According to revTPSS, 4H-metallic silver (-2% [0001] uniaxial strain) (remark: doubtful: the k-mesh, or the interpolation on it, may be too coarse) has a strain energy per atom of 3.824 meV atom⁻¹ and an applied uniaxial stress (σ > 0 for tension) of -3.370 GPa. At the PET-OMAD-S+D3(BJ) (machine-learned potential) level, Sb2Se2Te (R-3m, #166) (+2% [0001] uniaxial strain) shows a strain energy per atom of 1.154 meV atom⁻¹ and an applied uniaxial stress (σ > 0 for tension) of 0.697 GPa. At the PET-MAD-S 1.6 (machine-learned potential) level, AgAuLa2O4 (P-1, #2) (uniaxially strained by +2% along [010], zero transverse strain) shows a strain energy per atom of 2.576 meV atom⁻¹ and an applied uniaxial stress (σ > 0 for tension) of 2.263 GPa. At the AM05 level, In2Al4As5Bi (P3m1) (-1.5% biaxial strain in the (0001) plane) shows a strain energy per atom of 4.852 meV atom⁻¹ and an average in-plane normal stress (+ tensile, − compressive) of -2.003 GPa. At the PET-OMat-S (machine-learned potential) level, Ge3Si3C4 (Imm2) (+1.5% shear strain between [010] and [100]) shows a strain energy per atom of 0.715 meV atom⁻¹ and a τ of 1.115 GPa. According to MACE-MPA-0 (machine-learned potential), Ba2TaO4 (I4/mmm) (+0.8% uniaxial strain along [001]) has a strain energy per atom of 0.266 meV atom⁻¹ and an applied uniaxial stress (σ > 0 for tension) of 0.605 GPa. At the SevenNet-0 (machine-learned potential) level, AlAs6BGa4 (P3m1, #156) (+1% equibiaxial strain in (11-20)) shows a strain energy per atom of 1.537 meV atom⁻¹ and an average in-plane normal stress (+ tensile, − compressive) of 1.107 GPa. According to PET-OMat-S (machine-learned potential), Hg4Zn4SeSTe6 (P1) (+3.6% biaxial strain in the (001) plane, other dimensions held) has a strain energy per atom of 21.24 meV atom⁻¹ and an average in-plane normal stress (+ tensile, − compressive) of 2.816 GPa. At the PET-MAD-S 1.6 (machine-learned potential) level, Ti3Mo4 (I4/mmm) (-1.6% biaxial strain in the (001) plane) shows a strain energy per atom of 6.828 meV atom⁻¹ and an average in-plane normal stress (+ tensile, − compressive) of -4.394 GPa. At the MACE-MPA-0 (machine-learned potential) level, ordered Y2Se0.5Te2.5 (C2/m, #12) (-1.2% equibiaxial strain in (010)) shows a strain energy per atom of 2.070 meV atom⁻¹ and an average in-plane normal stress (+ tensile, − compressive) of -0.819 GPa. At the PET-OMAD-S (machine-learned potential) level, cotunnite (plumbous chloride) (under +1.5% shear between [010] and [100]) shows a strain energy per atom of 0.372 meV atom⁻¹ and a τ of 0.310 GPa. According to PET-OMAD-S (machine-learned potential), CSi6Sn3 (Imm2, #44) (-0.5% equibiaxial strain in (001)) has a strain energy per atom of 0.373 meV atom⁻¹ and an average in-plane normal stress (+ tensile, − compressive) of -0.574 GPa.